## ZnO (P63mc) with Mo on 6.25% of the Zn sites (2.6×10²¹ cm⁻³), periodic array of neutral dopants, at the undoped r2SCAN lattice, site symmetry m, no spin-orbit coupling
LAK on r2SCAN geometries results
remark: not checked against measurements; another form is close in energy, and other methods may prefer it
lowest maj.-spin Mo d-level centroid in the CB, E − E_VBM: 2.13 eV
E_min(Mo d, majority spin, CB) − E_VBM: 1.73 eV
top of the lowest molybdenum d level, majority spin, in the conduction band, above the valence band edge: 2.65 eV
occupation of the lowest majority-spin Mo d state in the CB: 100 %
Mo weight of the lowest majority-spin Mo d level in the conduction band: 63 %